{"compound": "Pd2B", "space_group": "Pnnm", "system": "r2SCAN structure, axes c < a < b", "method": "r2SCAN + Boltzmann transport with a constant mean free path", "remark": "this method missed its lab check; so anisotropic that a polycrystal's value can lie far from the mean", "ordinary low-field Hall coefficient RH for B ∥ a at 295 K (negative for electrons) [×10⁻¹⁰ m³/C]": 2.24, "low-field Hall coefficient R0 for H ∥ b at T = 295 K [×10⁻¹⁰ m³/C]": -0.939, "295 K low-field ordinary Hall coefficient (B along c, electrons negative, holes positive) [×10⁻¹⁰ m³/C]": 1.01, "ordinary RH at 295 K (low-field limit, directional average, negative if electron-like) [×10⁻¹⁰ m³/C]": 0.769}